First-principles data

At the r2SCAN+rVV10 level, a vertical WSi2N4/In2Se3-up heterostructure of monolayers shows an areal binding energy of 16.7 meV/Å², a d_interlayer of 3.42 angstrom and an interfacial dipole of -0.492 eV.
At the r2SCAN+rVV10 with HSE06 band edges level, Pmc21 ScAlN2(010) [wurtzite (10-10)] on P63/mmc WSe2(0001), fit 2 shows a barrier height for holes going from ScAlN2 to WSe2 of 0.0920 eV and a barrier height for electrons going from WSe2 to ScAlN2 of 2.89 eV.
According to r2SCAN+rVV10 with HSE06 band edges, a film of ZnO(11-20) (P6_3mc) on CdCN2(11-20) (R-3m) has a barrier height for holes going from ZnO to CdCN2 of -0.139 eV and a barrier height for electrons going from CdCN2 to ZnO of -1.21 eV.
At the HSE06+SOC level, an InAs/Zn0.25Cd0.5Mg0.25Se heterostructure (substrate: InAs(110)) (remark: this method failed a lab check: barrier for electrons) shows a barrier height for electrons going from InAs to Zn0.25Cd0.5Mg0.25Se of 0.548 eV.
According to DFT-r2SCAN, Ti2WSi6 (C222) has a heat of formation of -0.5 eV atom⁻¹.
According to r2SCAN+rVV10 with HSE06 band edges, a TiSi2(021) (Cmcm)/Sb2Se3(101) (Pnma) Schottky contact (remark: this method failed a lab check: a barrier's change between two metals on one substrate) has an n-type SBH of 0.345 eV and a p-type SBH of 0.996 eV.
According to r2SCAN+rVV10, YPt2(111) (Fd-3m) deposited on SrZn2P2(0001) (P-3m1) has a shortest nearest-neighbour distance across the interface of 2.48 angstrom and an interfacial dipole of -1.76 eV.
At the HSE06 with r2SCAN's spin-orbit shift level, a vertical arsenene/HfNCl heterostructure of monolayers shows a calculated energy gap of HfNCl of 3.37 eV and a calculated energy gap of arsenene of 2.12 eV.